| Formula | Symmetry | System | Method | Result |
|---|---|---|---|---|
| SrAgO₂ | P4/mmm | N atom occupying an O lattice site, 1-in-16 replacement | MACE-MPA-0 (machine-learned potential) | substitution energy 4.08 eV |
| Ag₂CdGeS₄ | Pna2₁ | Ga atom occupying a Cd lattice site, 1-in-4 replacement | r²SCAN | lattice constant a 13.61 Å; lattice constant b 8.075 Å; lattice constant c 6.662 Å; mean distance from the doped site to its 4 nearest neighbours 2.309 Å; change in volume per atom -0.761 % |